Computed values

## Ba2Sr4TiO8 in I4/mmm
DD-r2SCANH results
onset of strong absorption (10 per μm): 5.465 eV
reflectance at 589 nm: 9.051 %
refractive index at 589 nm: 1.861
extinction coefficient at 589 nm: 0.000
refractive index at 193 nm: 2.020
extinction coefficient at 193 nm: 0.866

## BeNaAgSiSe4 in I-4, ordering with I-4 symmetry, 100% of pairs unlike
HSE results
lattice constant a: 6.123 Å
lattice constant c: 9.828 Å
density: 4.361 g/cm³
mean distance to the nearest neighbour: 2.370 Å

## Sn5S6Te4 in P3m1
r2SCAN+D3(BJ) results
volume: 27 Å³/atom

## C6H14N4O6 in P21/c, (100) biaxial strain, ε = +3%
r2SCAN+D3(BJ) results
remark: doubtful
mean electron mass: 7.24 m_e

## HgZn4S2Se3 in R3m
Stillinger-Weber (force field) results
bulk modulus: 72 GPa

## InAl4NAs4 in Imm2
r²SCAN results
volume: 21 Å³/atom

## corundum-type Ti2O3, +3% axial strain along [1-100] at fixed cross-section
SOGGA11 results
density of states within about 0.2 eV of the Fermi level: 0.534 states/eV per atom

## Ti3AlN in Pm-3m, +1.2% uniaxial strain along [001]
GGA-PBEsol results
remark: doubtful
energy relative to the unstrained cell: 0.036 meV/atom

## CH4N2O in P21/c
r2SCAN+D3(BJ) results
volume: 9 Å³/atom

## CoSeCl in C2/m
r2SCAN+rVV10 results
lattice constant a: 12.55 Å
lattice constant b: 3.341 Å
lattice constant c: 6.001 Å
density: 5.091 g/cm³
mean distance to the nearest neighbour: 2.323 Å
β of the conventional cell: 116.0 °

## Pd5CuCd4 in P4/mmm
r²SCAN results
lattice constant a: 3.050 Å
lattice constant c: 17.50 Å
density: 10.66 g/cm³
mean distance to the nearest neighbour: 2.757 Å
shortest distance from Pd to its first shell of neighbours: 2.602 Å
longest distance from Pd to its first shell of neighbours: 3.050 Å

## Li2ZrF6 in P-31m
GGA-PBEsol results
elastic constant C33: 115.6 GPa
elastic constant C44: 46.07 GPa
Poisson's ratio (Hill average): 0.245
longitudinal speed of sound in a polycrystal: 5.458 km/s
transverse speed of sound in a polycrystal: 3.171 km/s
elastic Debye temperature: 470.1 K

## ScZr2Rh4Zn in R-3m
r²SCAN results
density of states within about 0.2 eV of the Fermi level: 0.590 states/eV per atom

## MgTiCl6 in P-3
LDA results
remark: doubtful: it includes the strain energy of another functional's geometry
energy relative to the R-3 order: -6.428 meV/atom

## K3Ag3SbAs in R3m
GW (G0W0@HSE06) results
onset of strong absorption (10 per μm): 2.414 eV
reflectance at 589 nm: 29.95 %
refractive index at 589 nm: 3.414
extinction coefficient at 589 nm: 0.108
refractive index at 193 nm: 0.956
extinction coefficient at 193 nm: 1.431

## TaSiGe in P3112, [0001] axis strained uniaxially by -2.4%
HSE03 results
theoretical band gap: 0.0 eV
experiment: unstrained TaSiGe (phase not stated): band gap 0 eV (metallic, no gap)

## YHf2Al4 in I4/mmm, (001)-plane biaxial strain: +1.6%, cell clamped out of plane
LDA results
density of states within about 0.2 eV of the Fermi level: 0.847 states/eV per atom

## Ba2Cu2ZnO2S2 in I4/mmm
MACE-MPA-0 (machine-learned potential) results
elastic constant C44: 30.88 GPa
Poisson's ratio (Hill average): 0.291
longitudinal speed of sound in a polycrystal: 4.448 km/s
transverse speed of sound in a polycrystal: 2.416 km/s
elastic Debye temperature: 306.7 K

## TiCuGa2 in Cmcm
r²SCAN results
volume: 15 Å³/atom

## BaRu2Ge2 in Fddd, at p = 3 GPa
GGA-PBEsol results
volume: 20 Å³/atom

## TeAsBr in C2/m
HSE06+D3 results
volume: 29 Å³/atom

## CdBe4S3Te2 in Imm2, +1.12% shear strain between [001] and [100]
HSE results
mean distance to the nearest neighbour: 2.248 Å
shortest distance from Cd to its first shell of neighbours: 2.525 Å
longest distance from Cd to its first shell of neighbours: 2.765 Å

## C20H16Br2 in P-1, +1.5% biaxial strain in the (001) plane
HSE06+D3 results
mean electron mass: 1.82 m_e

## MgRhF6 in P-3
SevenNet-0 (machine-learned potential) results
volume: 14 Å³/atom

## La6MoO12 in R-3
PET-OMat-S (machine-learned potential) results
shear modulus (Hill average): 53.56 GPa
Young's modulus (Hill average): 139.8 GPa
elastic constant C11: 192.2 GPa
elastic constant C12: 88.41 GPa
elastic constant C13: 80.09 GPa
elastic constant C33: 196.6 GPa

## C14 TiCr2 in P63/mmc, (0001)-plane biaxial strain: -3%, cell clamped out of plane
optB88-vdW results
density of states within about 0.4 eV of the Fermi level: 0.809 states/eV per atom

## C11H20N2O3 in P1
rVV10 results
mean electron mass: 3.12 m_e

## Cd4MnSe4Te in I-4
r²SCAN results
bulk modulus: 49 GPa

## TiZrVTe6 in Cm, (001) biaxial strain, ε = +1.6%
rVV10 results
density of states within about 0.2 eV of the Fermi level: 0.666 states/eV per atom
spin polarisation near the Fermi level: 62.04 %
largest spin moment on one atom: 1.614 μB
energy relative to the unstrained cell: 3.095 meV/atom
mean in-plane stress, positive in tension: 0.942 GPa

## Cu2CrSe4 in Ama2
HSE results
net moment: 0.1 μB/atom

## SrMnTeO6 in P312
r²SCAN results
volume: 13 Å³/atom

## Zr2FeSi2 in C2/m
HSE03 results
volume: 16 Å³/atom